First-principles data

Within r2SCAN, PdSnF6 (P-31c, No. 163) is found to have an a of 5.093 Å and a c lattice constant of 9.904 Å.
Within HSE12s, Ta2RuNiSn2 (I-42d) is found to have a volume per atom of 18 Å^3/atom.
Pt3Ag2 (R-3m) was studied in r²SCAN+SOC (remark: doubtful: it includes the strain energy of another functional's geometry), where its enthalpy of formation equals 0.0 eV per atom.
Within HSE12s, the (110) surface of Ni7Zn3 (C2/m, No. 12) (10.3 Å thick) (remark: doubtful: it includes the strain energy of another functional's geometry) is found to have an E_surf of 0.5 J/m2.
Within LAK, an Ir substitutional on Rh in NbRhCu4 (F-43m, No. 216) (substitution level 1/4) (remark: doubtful: it includes the strain energy of another functional's geometry) is found to have a substitution energy of -0.2 eV.
Within HSE06, the (110) surface of MgHfNiZn (F-43m) (8.9 Å film) is found to have a computed energy band gap of 0.0 eV.
An As substitutional on Si (site 1 of 2) in PdSi3P4 (I-42m, No. 121) (substitution level 1/12) was studied in r2SCAN, where its a equals 5.295 Å, its c lattice constant equals 10.50 Å, its ⟨dNN⟩ (dopant site, 4-fold coordination) equals 2.355 Å and its change in average atomic volume equals 1.068 %.
As substituting for O (next to 1 Mg and 3 Nb) in Mg3Nb6O11 (P-3m1) (1 in 22) was studied in r2SCAN, where its substitution energy equals 6.2 eV.
Within HSE06+D3(BJ), HfZrV2Se8 (C2/m, No. 12) is found to have a maximum local spin moment of 1.667 μ_B.
Within HSE12s, the (100) surface of cuprous oxide (Cmcm, No. 63) (11.0 Å thick) is found to have a computed energy band gap of 2.5 eV. Experimentally, bulk Cu2O (Pn-3m) has a band gap of 2.2 eV (direct).
A (001) film of Ta2W (about 10 Å thick, with V for the outermost Ta) was studied in PBEsol, where its work function Φ equals 3.7 eV.
Within vdW-DF2, the (100) surface of Ni5O8 (C2/m, No. 12) (9.0 Å thick) (remark: not the ground state) is found to have an ionisation energy of 5.4 eV.
Within HSE06+D3, a 2D form of Sb4STe5 (C2/m, No. 12) (1L nanosheet) is found to have a cleavage energy of 0.2 J/m2.
Within r²SCAN+D3(BJ), neutral antisite Mg on the Al sublattice in MgInAl (I4mm, No. 107) (relative to the pure elements, supercell of 27 atoms) (remark: doubtful: it includes the strain energy of another functional's geometry) is found to have an energy of formation of -0.4 eV.
Within HSE06, the (010) surface of MgCd2STe2 (Imm2) (19.9 Å film) is found to have a conduction band minimum below the vacuum level of 3.9 eV.
Within HSE06, a S substitutional on N (site 4 of 7) in Sc4Al3N7 (Cm, No. 8) (substitution level 1/21) is found to have a computed widest gap in the density of states around EF of 1.494 eV and a computed HOMO-LUMO gap of 0.000 eV.
Sc2GeTe4 (I-4m2, No. 119) was studied in PBEsol, where its compression modulus equals 52 GPa.
Within r2SCAN, a Na substitutional on Si in hexagonal yttrium disilicide (2.78% Na substitution) is found to have a D(E) averaged from about 0.4 eV below to about 0.4 eV above EF of 0.491 states/eV per atom.
Within PBEsol, the (100) surface of Ir2NiO6 (P42/mnm) (4.4 Å film) is found to have a net magnetic moment μ of 0.2 μB/atom.
Neutral antisite Mo on the Ta sublattice (next to 4 Mo and 4 Ta) in Ta3Mo (Fm-3m, No. 225) (supercell size: 32 atoms) was studied in r2SCAN, where its mean outward relaxation of the nearest neighbours around the defect equals -0.038 Å and its greatest distance moved by any host atom equals 0.051 Å.
Within GAM, Au substituting for Ir in IrPt2Ni9 (P4/mmm) (1 in 4) is found to have a D(E) averaged from about 0.4 eV below to about 0.4 eV above EF of 1.355 states/eV per atom, a spin polarization near the Fermi level of -67.13 % and a maximum local spin moment of 1.060 μ_B.
The (100) surface of Nb2Ti3C5 (C2/m, No. 12) (17.8 Å thick) was studied in HSE06, where its work function Φ equals 3.9 eV.
A (10-10)-cut slab of MgPd3Cu2 (thickness ≈ 7 Å, indexed as {211} in the underlying cubic cell, Ni substituted for the outermost Cu) was studied in HSE06 (remark: doubtful), where its spin polarization near the Fermi level equals -9.00 %.
The (001) surface of MgRh4Se8 (F-43m, No. 216) (5.2 Å thick) was studied in LDA (remark: doubtful: it includes the strain energy of another functional's geometry), where its E_surf equals 0.5 J/m2.
The (11-20) surface of LaPdAuAg (R3m, No. 160) (4.6 Å thick) was studied in r2SCAN, where its D(E) averaged from about 0.2 eV below to about 0.2 eV above EF equals 0.425 states/eV per atom.
Co2ZnSn4 (R-3m, No. 166) was studied in r2SCAN, where its D(E) averaged from about 0.4 eV below to about 0.4 eV above EF equals 0.519 states/eV per atom.
Within vdW-DF3-opt2, the (100) surface of Mg3ZnO4 (P4/nmm, No. 129) (7.5 Å thick) is found to have a computed minimum direct band gap of 0.963 eV.
The (100) surface of U2Co2Al (P4/mbm, No. 127) (7.0 Å thick) was studied in LDA, where its net magnetic moment μ equals 0.4 μB/atom.
Within r²SCAN+D3(BJ), a 2D form of As3Se4 (R-3m, No. 166) (1L nanosheet) is found to have a D(E) averaged from about 0.2 eV below to about 0.2 eV above EF of 0.410 states/eV per atom.
SrCaZnN2 (I4mm, No. 107) was studied in AM05, where its CBM effective mass equals 0.35 m0.
Within EAM (force field), ZrAuCu2Ni2 (Imm2, No. 44) is found to have a compression modulus of 155 GPa.
Within HSE06, a Si substitutional on As (site 3 of 6) in GaBAs2 (P3m1, No. 156) (substitution level 1/24) (remark: doubtful) is found to have a computed widest gap in the density of states around EF of 1.015 eV.